Simulation summary

Task: estimate the DFT-LDA result for TlSbF4 in No. 5.
Answer: me* 0.82 m_e

Q: What does GLLB-SC give for Ba2CdN2 in No. 139 (+0.5% uniaxial strain along [110]) (remark: doubtful)?
A: The me* is 0.66 m_e.

Task: estimate the AK13 result for PbHg2S2Se in No. 5.
Answer: me* 0.56 m_e

Task: estimate the rVV10 result for C10H7Cl2NO3S in No. 2.
Answer: me* 5.69 m_e